DFT results

| crystal | space group | case | theory | remark | result |
|---|---|---|---|---|---|
| (101)-oriented alpha-cristobalite SiO2 with 4.9 Q3 Si-OH surface sites per nm² | - | band of the Si-O stretch of OH bonded to Si (mixed with the motion of the slab's own bonds; the higher in wavenumber of 2 such; 2 modes per cell) at the reacting site after the step O-H* + SiMe3(NC4H8) → O-SiMe2(NC4H8)* + CH4, simulation cell of 1.6 nm² | r2SCAN+rVV10 | not checked against measurements; the product may have lower forms | IR intensity per cell with the field normal to the surface 62 km/mol |
| ZrSiO4 | I41/amd | interstitial Cl | DD-RSH-CAM | - | closest chlorine–silicon distance, charge state -2 2.19 angstrom; closest chlorine–silicon distance, charge state -3 2.10 angstrom |